Calculations on Ti4ZnInN2 [P-6m2] with LAK (remark: doubtful: it includes the strain energy of another functional's geometry) yield an energy of formation of -1.1 eV per atom.
With rSCAN, we obtain for Na5PS [P4/mmm] an energy of formation of -0.8 eV per atom.
With HSE06, we obtain for ScB3N4 [Pm] an energy of formation of -1.0 eV per atom.
With LDA, we obtain for Zr4In2BN [P-3m1] (remark: doubtful: it includes the strain energy of another functional's geometry) an energy of formation of -0.9 eV per atom.
With mBEEF, we obtain for C2Cl4S2 [P21/c] (remark: doubtful: it includes the strain energy of another functional's geometry) an energy of formation of 0.0 eV per atom.
With r²SCAN, we obtain for Cu2LiPSe4 [I-42m] an energy of formation of -0.4 eV per atom.
Calculations on Ir2Si3Ti3 [P-62m] with HSE06 (remark: doubtful: it includes the strain energy of another functional's geometry) yield an energy of formation of -0.8 eV per atom.
Calculations on Br2Mg2Se [P-3m1] with TM (remark: doubtful: it includes the strain energy of another functional's geometry) yield an energy of formation of -1.6 eV per atom.
With HSE06, we obtain for ordered ZnS0.4Se0.6 [R-3m] an energy of formation of -0.6 eV per atom.
Calculations on BaSr3S4 [P4/mmm] with PET-OMAD-S (machine-learned potential) yield an energy of formation of -2.2 eV per atom.
With r²SCAN, we obtain for CdNSc3 [Pm-3m] an energy of formation of -1.1 eV per atom.
With optB86b-vdW, we obtain for CdHg2Te3 [Cmc21] (remark: doubtful: it includes the strain energy of another functional's geometry) an energy of formation of -0.2 eV per atom.
Calculations on AsAuCO [P21/m] with rVV10 yield an energy of formation of -0.1 eV per atom.
Calculations on KAgC2 [P4/mmm] with r2SCAN+SOC yield an energy of formation of 0.3 eV per atom.
With HSE06, we obtain for YRh2B2C [I4/mmm] (remark: doubtful: it includes the strain energy of another functional's geometry) an energy of formation of -0.7 eV per atom.
With LDA, we obtain for MnZnSe2 [R-3m] (remark: not the ground state) an energy of formation of -0.3 eV per atom.
With PET-OMat-S (machine-learned potential), we obtain for HgLiPtTa [F-43m] an energy of formation of -0.2 eV per atom.
Calculations on GaGeK [P63/mmc] with PBEsol yield an energy of formation of -0.2 eV per atom.
With SevenNet-0+D3(BJ) (machine-learned potential), we obtain for Ba2CCl2N2 [C2/m] an energy of formation of -1.8 eV per atom.
With PET-OMat-S (machine-learned potential), we obtain for Pb3Ge3Si2 [Pmm2] an energy of formation of 0.3 eV per atom.
With PBEsol, we obtain for Al3BP3As [Pmm2] an energy of formation of -0.3 eV per atom.
With HSE06, we obtain for Si2TaW [Amm2] an energy of formation of -0.2 eV per atom.
Calculations on In2S2Te2Zn [P1] with PBEsol yield an energy of formation of -0.5 eV per atom.
Calculations on Hf2ZrCN2 [I4mm] with HSE06 (remark: doubtful: it includes the strain energy of another functional's geometry) yield an energy of formation of -1.6 eV per atom.